Crystal  Symmetry  Theory  Remark  Result
Fe3Al2B2  Cmmm, no. 65  DFT (r2SCAN)  not an altermagnet  spin polarisation of a current along its best direction 0.00 %; largest altermagnetic splitting 0.00 eV; mean altermagnetic splitting 0.000 eV
cupric molybdate (CuMoO4)  C2/c, no. 15  r²SCAN+U  not an altermagnet  spin polarisation of a current along its best direction 0.00 %; largest altermagnetic splitting 0.00 eV; mean altermagnetic splitting 0.000 eV
Sr3VO6  Cmc21, no. 36  DFT (r2SCAN)  not an altermagnet  spin polarisation of a current along its best direction 0.00 %; largest altermagnetic splitting 0.00 eV; mean altermagnetic splitting 0.000 eV
CuGeO3  Cc  r²SCAN+U  not an altermagnet  spin polarisation of a current along its best direction 0.00 %; largest altermagnetic splitting 0.00 eV; mean altermagnetic splitting 0.000 eV
Mn2TiO6  P21, no. 4  r²SCAN+U  not an altermagnet  spin polarisation of a current along its best direction 0.00 %; largest altermagnetic splitting 0.00 eV; mean altermagnetic splitting 0.000 eV
V2MoO4  P4122, no. 91  r²SCAN+U  not an altermagnet  spin polarisation of a current along its best direction 0.00 %; largest altermagnetic splitting 0.00 eV; mean altermagnetic splitting 0.000 eV
diiron triselenide (Fe2Se3)  C2/c, no. 15  DFT (r2SCAN)  -  spin polarisation of a current along its best direction 0.00 %; largest altermagnetic splitting 0.00 eV; mean altermagnetic splitting 0.000 eV
CuNi2O4  C2/c, no. 15  r²SCAN+U  not an altermagnet  spin polarisation of a current along its best direction 0.00 %; largest altermagnetic splitting 0.00 eV; mean altermagnetic splitting 0.000 eV
Ba2Nd2Cu2Ti2O11  P4/mmm, no. 123  DFT (r2SCAN)  -  spin polarisation of a current along its best direction 0.00 %; largest altermagnetic splitting 0.00 eV; mean altermagnetic splitting 0.000 eV
Er8Mn3Mo5O28  C2, no. 5  r²SCAN+U  -  spin polarisation of a current along its best direction 0.00 %; largest altermagnetic splitting 0.00 eV; mean altermagnetic splitting 0.000 eV
YFe  I41/amd, no. 141  DFT (r2SCAN)  -  spin polarisation of a current along its best direction 2 %; largest altermagnetic splitting 0.61 eV; mean altermagnetic splitting 0.075 eV; lead of the best altermagnetic order over the best other 47.3 meV per magnetic atom
TiRuO4  I41md, no. 109  DFT (r2SCAN)  -  spin polarisation of a current along its best direction 16 %; largest altermagnetic splitting 0.66 eV; mean altermagnetic splitting 0.216 eV; lead of the best altermagnetic order over the best other 21.7 meV per magnetic atom
Ni6FeO7  P63/mmc, no. 194  r²SCAN+U  not an altermagnet  spin polarisation of a current along its best direction 0.00 %; largest altermagnetic splitting 0.00 eV; mean altermagnetic splitting 0.000 eV
CaCu3O4  Pm-3n, no. 223  r²SCAN+U  not an altermagnet  spin polarisation of a current along its best direction 0.00 %; largest altermagnetic splitting 0.00 eV; mean altermagnetic splitting 0.000 eV
Y11Ta5O28  C2/m, no. 12  DFT (r2SCAN)  not an altermagnet  spin polarisation of a current along its best direction 0.00 %; largest altermagnetic splitting 0.00 eV; mean altermagnetic splitting 0.000 eV
CrVOI2  P42/mmc, no. 131  DFT (r2SCAN)  not an altermagnet, but too close in energy to one to be ranked  spin polarisation of a current along its best direction 0.00 %; largest altermagnetic splitting 0.00 eV; mean altermagnetic splitting 0.000 eV
LaFeC2  Cc, no. 9  DFT (r2SCAN)  -  spin polarisation of a current along its best direction 29 %; largest altermagnetic splitting 0.77 eV; mean altermagnetic splitting 0.176 eV; lead of the best altermagnetic order over the best other 4.2 meV per magnetic atom
strontium mononitride (SrN)  C2/m, no. 12  DFT (r2SCAN)  not an altermagnet  spin polarisation of a current along its best direction 0.00 %; largest altermagnetic splitting 0.00 eV; mean altermagnetic splitting 0.000 eV
MnFeIn2O6  Pc, no. 7  DFT (r2SCAN)  not an altermagnet  spin polarisation of a current along its best direction 0.00 %; largest altermagnetic splitting 0.00 eV; mean altermagnetic splitting 0.000 eV
Ba2Sr2MnFeTa2O12  C2/m, no. 12  DFT (r2SCAN)  not an altermagnet  spin polarisation of a current along its best direction 0.00 %; largest altermagnetic splitting 0.00 eV; mean altermagnetic splitting 0.000 eV
Gd5Ru2O12  C2/m, no. 12  DFT (r2SCAN)  not an altermagnet  spin polarisation of a current along its best direction 0.00 %; largest altermagnetic splitting 0.00 eV; mean altermagnetic splitting 0.000 eV
CoNi  Fd-3m  DFT (r2SCAN)  not an altermagnet  spin polarisation of a current along its best direction 0.00 %; largest altermagnetic splitting 0.00 eV; mean altermagnetic splitting 0.000 eV
LaCuO3  Pm-3m, no. 221  r²SCAN+U  not an altermagnet  spin polarisation of a current along its best direction 0.00 %; largest altermagnetic splitting 0.00 eV; mean altermagnetic splitting 0.000 eV
Sr6BiFe(BO3)6  R-3, no. 148  r²SCAN+U  not an altermagnet  spin polarisation of a current along its best direction 0.00 %; largest altermagnetic splitting 0.00 eV; mean altermagnetic splitting 0.000 eV